Calculated properties

NbZn2In intermetallic (P4/mmm, #123); PBEsol; lowest optical phonon frequency at Γ (imaginary shown as negative) 129.5 cm-1
tungsten ruthenium boride (W2RuB2) (P4/mbm, #127); SevenNet-0 (machine-learned potential); lowest optical phonon frequency at Γ (imaginary shown as negative) 69.77 cm-1
Mg4Sn4TeSSe6 (Cm, #8); MACE-MPA-0 (machine-learned potential); lowest optical phonon frequency at Γ (imaginary shown as negative) 26.40 cm-1
Y3Fe5O12 (Ia-3d); SevenNet-0 (machine-learned potential); lowest optical phonon frequency at Γ (imaginary shown as negative) 90.62 cm-1
CoPtPd2 intermetallic (Pmm2, #25); MACE-MPA-0 (machine-learned potential); lowest optical phonon frequency at Γ (imaginary shown as negative) 86.05 cm-1
ordered ZnGa0.5Al0.5 (C2/m, #12); PET-MAD-S 1.6 (machine-learned potential); lowest optical phonon frequency at Γ (imaginary shown as negative) 54.07 cm-1
AgAu2Fe4 (Cmmm); EAM (force field); lowest optical phonon frequency at Γ (imaginary shown as negative) 19.40 cm-1
ScNbRuIn (P4mm); PBEsol; lowest optical phonon frequency at Γ (imaginary shown as negative) 96.33 cm-1
PbTa7O9 (P4/mmm); PBEsol; lowest optical phonon frequency at Γ (imaginary shown as negative) -72.58 cm-1
lanthanum tin oxide (La4Sn2O) (I4/mmm, #139); MACE-MPA-0 (machine-learned potential); lowest optical phonon frequency at Γ (imaginary shown as negative) 43.08 cm-1
C10H10F6ClN2P (C2/m, #12); PET-MAD-S 1.6+D3(BJ) (machine-learned potential); lowest optical phonon frequency at Γ (imaginary shown as negative) 11.18 cm-1
GdCu2Al3 intermetallic (P6/mmm, #191); PET-OMat-S (machine-learned potential); lowest optical phonon frequency at Γ (imaginary shown as negative) 118.0 cm-1
strontium zirconium tantalum oxide (Sr2ZrTaO6) (Fm-3m, #225); PBEsol; lowest optical phonon frequency at Γ (imaginary shown as negative) -134.9 cm-1
indium aluminum arsenide (In2AlAs3) (Imm2, #44); r2SCAN; lowest optical phonon frequency at Γ (imaginary shown as negative) 57.69 cm-1
ScAuAg intermetallic (I4mm, #107); LDA; lowest optical phonon frequency at Γ (imaginary shown as negative) 129.9 cm-1
Ag8Zr (I4/mmm); EAM (force field); lowest optical phonon frequency at Γ (imaginary shown as negative) 83.11 cm-1
HfTiCoSi2 (I-4m2); r2SCAN (remark: doubtful); lowest optical phonon frequency at Γ (imaginary shown as negative) -104.3 cm-1
Rh3Au intermetallic (Pm-3m, #221), keeping the Pt3Au lattice; MACE-MPA-0 (machine-learned potential); lowest optical phonon frequency at Γ (imaginary shown as negative) 89.01 cm-1
hafnium manganese arsenide (HfMn2As2) (I4/mmm, #139); SevenNet-0 (machine-learned potential) (remark: doubtful: it relaxed to a cell whose proportions differ from the given one's by over 8%); lowest optical phonon frequency at Γ (imaginary shown as negative) 37.28 cm-1
Sc2OsAg intermetallic (P4/mmm, #123); SevenNet-0 (machine-learned potential); lowest optical phonon frequency at Γ (imaginary shown as negative) 58.89 cm-1
C3H20N4O10 (Fmm2, #42); r2SCAN+D3(BJ); lowest optical phonon frequency at Γ (imaginary shown as negative) 66.65 cm-1
Mn3Al5 intermetallic (P4/mmm, #123); PET-OMat-S (machine-learned potential); lowest optical phonon frequency at Γ (imaginary shown as negative) 102.8 cm-1
Hf3NbAl12 intermetallic (Im-3m, #229); SevenNet-0 (machine-learned potential); lowest optical phonon frequency at Γ (imaginary shown as negative) 60.55 cm-1
γ-TiAl, under uniaxial strain of +2.25% in the [110] direction, other dimensions fixed; LDA; lowest optical phonon frequency at Γ (imaginary shown as negative) 259.0 cm-1